Calculated properties

- atomic S on the Si-terminated C49-TiSi2(021) surface, axes a < c < b, 1.2 S atoms/nm², most stable site: RPBE on rescaled rev-vdW-DF2 geometries (remark: the same calculation in rev-vdW-DF2 missed its lab check on pure metals; the real surface would probably be partly covered by its own adatoms) binding energy of S on the surface with respect to gaseous H2S − H2 (negative when exothermic) -1.48 eV
- atomic C on the TiN(100) surface, C coverage 1.4 atoms/nm², lowest-energy site: BEEF-vdW on rescaled rev-vdW-DF2 geometries (remark: the same calculation in rev-vdW-DF2 missed its lab check on pure metals; run without spin, though it may be magnetic) C adsorption energy relative to gas-phase CH4 − 2 H2 (negative = exothermic) 3.42 eV